## LaPdCuGa (R3m)
r²SCAN results
density of states within about 0.2 eV of the Fermi level: 0.628 states/eV per atom
mean Fermi velocity: 4.684 10⁵ m/s